Relaxed structures from a DFT study of an ordered monolayer of the sulfonic acid C10H5F17O3S (R-SO3H → RSO3* + H*, R = 1H,1H,2H,2H-perfluorodecyl, H* on a surface anion) on bare monoclinic ZrO2(001)

They can include metastable forms, forms that only their symmetry keeps from distorting, and reference structures, such as a clean host or a free molecule. Many lattices were held, and may come from another functional. Learned potentials proposed many of the starting structures, and made any amorphous part.

A slab (10 C, 17 F, 5 H, 35 O, 1 S and 16 Zr atoms), relaxed in rev-vdW-DF2 with the first 12 atoms held:
84
Lattice="10.2553 0 0 0 5.2321 0 0 0 42" pbc="T T F"
O 4.068 3.734 1
O 9.196 3.734 1
O 1.314 1.067 1.239
O 6.441 1.067 1.239
Zr 2.827 5.001 1.897
Zr 7.954 5.001 1.897
Zr 0.121 2.426 2.085
Zr 5.249 2.426 2.085
O 1.55 3.726 2.686
O 6.678 3.726 2.686
O 3.697 1.302 2.989
O 8.825 1.302 2.989
O 3.96 3.983 3.597
O 9.096 3.98 3.62
O 0.952 1.545 3.975
O 6.063 1.583 3.966
Zr 2.504 2.825 4.51
Zr 7.628 2.826 4.517
Zr 4.819 0.224 4.817
Zr 9.944 0.22 4.837
O 6.397 4.207 5.333
O 1.186 4.102 5.428
O 3.265 1.314 5.776
O 8.41 1.312 5.75
O 3.621 3.891 6.186
O 8.771 3.904 6.278
O 5.682 1.072 6.618
O 0.556 1.066 6.68
Zr 2.09 4.945 7.208
Zr 7.24 5.059 7.165
Zr 4.378 2.381 7.481
Zr 9.627 2.455 7.53
O 5.934 3.704 7.943
O 0.8 3.751 8.239
O 8.025 1.439 8.39
O 2.85 1.224 8.464
O 3.315 3.83 8.804
O 8.244 4.139 9.017
O 5.304 1.526 9.26
O 0.213 1.501 9.394
Zr 6.652 2.938 9.823
Zr 1.91 2.634 9.978
Zr 4.038 0.126 10.118
Zr 8.922 0.524 10.127
O 5.598 4.281 10.811
O 2.259 4.433 11.009
O 3.175 1.659 11.082
O 7.735 1.742 11.053
O 0.433 2.486 11.831
O 9.27 4.466 11.782
H 2.012 4.654 11.934
S 10.097 3.559 12.667
H 8.393 2.046 13.047
O 0.787 4.33 13.444
H 7.584 4.469 13.596
F 6.066 2.384 13.726
C 8.911 2.747 13.721
C 7.921 3.735 14.344
H 9.509 2.199 14.465
F 3.45 3.543 14.634
C 6.688 2.975 14.808
F 5.488 5.003 14.755
H 8.357 4.276 15.198
C 5.641 3.882 15.517
F 7.052 1.966 15.681
C 4.215 3.241 15.722
F 4.344 1.889 15.8
F 1.327 4.371 16.186
F 1.704 2.191 16.427
F 6.168 4.246 16.732
C 1.918 3.427 16.974
C 3.462 3.713 17.017
F 3.633 5.054 17.182
F 9.447 2.749 17.322
F 9.598 4.879 17.933
F 4.002 3.061 18.09
C 9.918 3.601 18.287
C 1.222 3.467 18.378
F 1.523 2.321 19.054
F 1.701 4.535 19.082
F 7.852 3.604 19.448
C 9.152 3.275 19.611
F 9.23 1.96 19.907
F 9.661 3.992 20.638

A slab (10 C, 17 F, 5 H, 35 O, 1 S and 16 Zr atoms), relaxed in rev-vdW-DF2 with the first 12 atoms held:
84
Lattice="10.2553 0 0 0 5.2321 0 0 0 42" pbc="T T F"
O 4.068 3.734 1
O 9.196 3.734 1
O 1.314 1.067 1.239
O 6.441 1.067 1.239
Zr 2.827 5.001 1.897
Zr 7.954 5.001 1.897
Zr 0.121 2.426 2.085
Zr 5.249 2.426 2.085
O 1.55 3.726 2.686
O 6.678 3.726 2.686
O 3.697 1.302 2.989
O 8.825 1.302 2.989
O 3.958 3.981 3.611
O 9.098 3.988 3.612
O 0.934 1.576 3.986
O 6.066 1.575 3.974
Zr 2.489 2.842 4.522
Zr 7.637 2.826 4.504
Zr 4.815 0.225 4.818
Zr 9.941 0.228 4.843
O 6.379 4.181 5.328
O 1.231 4.177 5.383
O 3.255 1.317 5.774
O 8.402 1.33 5.767
O 3.629 3.894 6.246
O 8.768 3.904 6.25
O 5.641 1.007 6.652
O 0.54 1.059 6.691
Zr 2.125 5.029 7.206
Zr 7.198 4.966 7.178
Zr 4.378 2.366 7.503
Zr 9.53 2.409 7.523
O 5.99 3.571 7.982
O 0.843 3.703 8.1
O 8.038 1.232 8.409
O 2.901 1.275 8.472
O 3.257 3.936 8.961
O 8.349 3.884 8.967
O 5.324 1.443 9.268
O 0.165 1.581 9.363
Zr 6.819 2.684 9.873
Zr 1.617 2.911 9.948
Zr 9.173 0.217 10.093
Zr 4.162 0.109 10.192
O 5.797 4.235 10.646
O 0.35 4.139 10.821
O 2.376 1.08 10.98
O 7.96 1.455 11.051
O 3.264 3.651 11.671
H 2.156 0.932 11.925
O 4.878 1.743 11.902
S 4.001 2.709 12.632
H 5.548 4.43 12.72
F 8.089 3.883 13.166
O 3.083 2.066 13.546
C 5.089 3.822 13.513
H 6.459 2.151 13.841
H 4.427 4.452 14.127
C 6.166 3.095 14.324
C 7.411 3.966 14.372
F 7.069 0.063 14.545
F 0.285 3.275 14.51
F 9.818 0.133 14.702
H 5.827 2.868 15.345
C 9.869 4.148 15.317
F 2.142 0.168 15.41
C 8.404 3.609 15.521
F 8.458 2.252 15.65
F 2.512 3.327 16.113
C 1.955 4.528 16.444
F 4.537 0.798 16.476
F 7.884 4.118 16.685
C 0.411 4.313 16.658
F 10.159 0.154 17.331
F 4.79 3.969 17.261
F 0.233 3.189 17.414
C 4.264 5.201 17.531
C 2.709 5.092 17.7
F 2.246 1.112 17.975
F 6.341 0.637 18.446
C 5.034 0.524 18.776
F 2.446 4.273 18.763
F 4.575 1.74 19.14
F 4.921 4.91 19.821
